Simulation summary

| compound | symmetry | case | method | remark | result | measured |
|---|---|---|---|---|---|---|
| monoclinic YAg5Al7 | C2 | V(Ag)^{0} (next to 4 Ag and 6 Al), relative to the pure elements, supercell of 26 atoms | HSE06 | doubtful: it includes the strain energy of another functional's geometry | defect formation energy 0.7 eV | - |
| orthorhombic Hg3SeTe2(010) | Imm2 | slab thickness = 13.6 Å | vdW-DF2 | - | electron affinity 5.1 eV | - |
| orthorhombic Sr2CuO3 | Immm | Cd(Sr), 1-in-10 replacement | PBEsol | - | substitution energy 4.2 eV | - |
| IrPd2Te6 | P-31m | neutral Pd vacancy, 27-atom cell | BEEF-vdW | - | density of states within about 0.4 eV of the Fermi level 0.428 states/eV per atom | - |
| wolframite-type ZnWO4 | - | Ag(Zn), 1-in-4 replacement | EV93 | - | calculated widest gap near the Fermi level 1.959 eV; calculated gap between filled and empty levels 0.000 eV | - |
| pyrite-type FeF2 | - | - | PBEsol | - | largest spin moment on one atom 3.547 μB | FeF2 (P42/mnm): ordered moment = 4 μB (for Fe, 23 K) |
| tetragonal Ba2IrAuGe(110) | P4/nmm | slab thickness = 6.5 Å | HSE06 | - | calculated band gap 0.0 eV | - |
| cubic MgRh4Se8(001) | F-43m | slab thickness = 5.2 Å | PBEsol | - | work function 4.9 eV | - |
| monoclinic FrK2Ag2AuBi2 | C2/m | - | PBEsol | - | hole mass (harmonic mean over directions) 0.298 m_e; shear modulus (Hill average) 11.17 GPa; Young's modulus (Hill average) 28.24 GPa; highest zone-centre vibration of the computed cell 174.0 cm⁻¹; energy of mixing from FrK2Au3Bi2 and FrK2Ag3Bi2 in the R-3m structure -5.457 meV/atom; Poisson's ratio (Hill average) 0.265 | - |
| tetragonal ScZrIn(100) | I4mm | slab thickness = 4.9 Å | PBEsol | - | density of states within about 0.2 eV of the Fermi level 1.362 states/eV per atom | - |
| Ti4InAg5Al6 | Fmmm | - | MACE-MPA-0 (machine-learned potential) | - | energy of formation -0.2 eV/atom | - |
| monoclinic Li3SbO4(010) | P2/c | slab thickness = 12.2 Å | LDA | - | surface energy 2.3 J/m2 | - |
| hexagonal Mg6ZnIn2(10-10) | P-62m | slab thickness = 7.0 Å | r²SCAN | - | density of states within about 0.2 eV of the Fermi level 0.412 states/eV per atom | - |
| tetragonal LaYGa2 | P4/mmm | - | HSE06 | - | density of states within about 0.4 eV of the Fermi level 0.394 states/eV per atom | - |
| monoclinic GaAlCl4(001) | P2_1/c | slab thickness = 9.4 Å | HSE12 | doubtful: it includes the strain energy of another functional's geometry | surface energy 0.0 J/m2 | - |
| spinel CdAl2O4 | - | - | MACE-MPA-0 (machine-learned potential) | - | longitudinal speed of sound in a polycrystal 7.053 km/s; transverse speed of sound in a polycrystal 3.561 km/s; elastic Debye temperature 537.8 K | - |